First-principles data

compound, system, method, remark, short lattice constant of the pseudocubic cell [Å], "pseudocubic lattice parameter b_pc, with a_pc ≤ b_pc ≤ c_pc [Å]", largest pseudocubic lattice parameter [Å]
"HfO2 in the tetragonal P42/nmc structure with Y replacing 12.5% of the cations, charge-balanced by vacancies on 3.12% of the O sites", "clamped to the polar phase's (111) plane at -2% biaxial strain, in its own lowest orientation, one quasi-random Hf28Y4O62 cell", LDA, "not checked against measurements; the tetragonal cell is distorted, and is tetragonal only on average", 5.036, 5.045, 5.054
"HfO2 in the tetragonal P42/nmc structure with Lu replacing 6.25% of the cations, charge-balanced by vacancies on 1.56% of the O sites", "clamped to the polar phase's (111) plane at 0% biaxial strain, in its own lowest orientation, one quasi-random Hf30Lu2O63 cell", r2SCAN+rVV10, not checked against measurements, 5.064, 5.073, 5.159
"gallium-doped ZrO2 in the polar Pca2_1 phase, Ga on 12.5% of cation sites with compensating V_O on 3.12% of O sites", "clamped to the polar phase's (001) plane at +2% biaxial strain, in its own lowest orientation, one quasi-random Zr28Ga4O62 cell", LDA, not checked against measurements; the best-oriented polar phase is strongly distorted, 4.939, 5.103, 5.295
"tetragonal HfO2 in P42/nmc with Sr at 3.12% of the cation sites, compensating O vacancies at 1.56% and non-compensating O vacancies at 3.12% of the O sites", "stress-free, one quasi-random Hf31SrO61 cell", LDA, "not checked against measurements; the tetragonal cell is distorted, and is tetragonal only on average", 5.029, 5.036, 5.082